Calculated properties

[r2SCAN] 1H-CaAlSi: highest phonon energy = 57 meV
[r2SCAN] Zr4Zn2O (#12): highest phonon energy = 55 meV
[r2SCAN] RhGe4 (#152): highest phonon energy = 31 meV
[r2SCAN] eta-Nb3Ni2Si: highest phonon energy = 46 meV
[PBEsol + spin-orbit coupling] ZrTa2Al4 (#139): highest phonon energy = 53 meV
[PBEsol on HSE06 bands + spin-orbit coupling] tetragonal perovskite PbTiO3, p-type transport: highest phonon energy = 107 meV
[r2SCAN] CaF2-type NiSi2: highest phonon energy = 52 meV
[PBEsol on HSE06 bands] hexagonal Y2O3 (#164), electron carriers: highest phonon energy = 81 meV